Calculated properties

RPBE ΔSCF on r2SCAN+rVV10 geometries predicts that a Cl atom (bonded to Zr, and to Ru of the surface; one of 4 alike) of intact adsorbed ZrCl4 on bare RuAl(110) (coverage 1.00 per nm²) (remark: its lab check passed, but had no case like this) has a core-level Cl 2p3/2 binding energy (from the Fermi level, calibrated to one measured line) of 198.55 eV.

scalar-relativistic Hartree-Fock gives an isolated pair of neutral Si and Cr atoms (lowest electronic state found, relative to the separate atoms) (remark: not checked against measurements) an interaction energy (1 Å apart) of 68.12 eV, an interaction energy (1.1 Å apart) of 44.39 eV, an interaction energy (1.2 Å apart) of 28.98 eV, an interaction energy (1.3 Å apart) of 19.39 eV, an interaction energy (1.4 Å apart) of 13.22 eV and an interaction energy (1.5 Å apart) of 9.094 eV.

transition-state theory on rev-vdW-DF2//r2SCAN+rVV10 predicts that the reaction TiCl4 → TiCl3* + Cl* at a full inhibitor layer of aniline (bound by aniline → C6H6N* + ½ H2; 1.9 per nm²) on clean (0001) facet of Ru (cell footprint 1.57 nm², gas pressure set to 10 Pa) (remark: not checked against measurements; the product can fall back, so it assumes a further step that takes 1 s; with estimated vibrations) has a log10 of the net rate per site in s⁻¹, ignoring competing reactions (150 °C) of 1.5, a log10 of the net rate per site in s⁻¹, ignoring competing reactions (250 °C) of 1.4 and a log10 of the net rate per site in s⁻¹, ignoring competing reactions (350 °C) of 1.3.

rev-vdW-DF2 gives the band of the symmetric Si-Cl stretch of Cl bonded to Si (mixed with the Ge-Si stretch of Si bonded to three Cl and Ge; skeletal bend at Si bonded to three Cl and Ge; one mode per cell) at the reacting site after the step SiCl2(g) + Cl* → SiCl3* (at a surface Ge atom next to Si) on Cl-covered Si(001)-2×1 (2.4 nm² cell) (remark: not checked against measurements; the product may have lower forms) an infrared intensity (per cell, field normal to the surface) of 17 km/mol.

LAK gives Ru2Si (Pnma) (remark: not checked against measurements) a product ρλ of resistivity and mean free path (constant mean free path, along a) of 16.4 ×10⁻¹⁶ Ω m², a product ρλ of resistivity and mean free path (constant mean free path, along b) of 9.01 ×10⁻¹⁶ Ω m², a product ρλ of resistivity and mean free path (constant mean free path, along c) of 14.4 ×10⁻¹⁶ Ω m² and a product ρλ of resistivity and mean free path (constant mean free path, averaged over directions) of 12.4 ×10⁻¹⁶ Ω m².

BEEF-vdW on rescaled rev-vdW-DF2 geometries predicts that a substitutional Ta impurity at a lattice site 4.5 Å beneath the (111) surface of Pd (remark: the same calculation in rev-vdW-DF2 missed its lab check on pure metals) has a substitution energy (Ta taken from solid Ta, Pd returned to solid Pd) of -2.93 eV.

r2SCAN on r2SCAN+rVV10 geometries gives one triplet O2 molecule in a-SiO2 with a low mass density (most stable site in a single supercell, center 3.15 Å from the nearest unperturbed host atom, shortest guest–host distance d(O–O) = 3.11 Å) (remark: not checked against measurements; the glass is a bond-switching model; the search can miss sites where the gas takes an electron or reacts) a solution energy (from the free gas, negative if bound) of -0.11 eV.

LAK on r2SCAN geometries gives an O atom (bonded to 2 In, 1 Ga and 1 Zn; 3.26 Å from the defect) at interstitial H (charge -1; as H on metal; nearest metals Zn at 1.5 Å, Ga at 2.1 Å, In at 2.6 Å, In at 3.2 Å and Ga at 3.5 Å) in a-In–Ga–Zn–O with cation ratio In:Ga:Zn = 2:1:1 (remark: such values missed their lab check; a learned potential made the glass; usually not the lowest form at this charge) a quadrupole coupling C_Q of ¹⁷O of -3.77 MHz.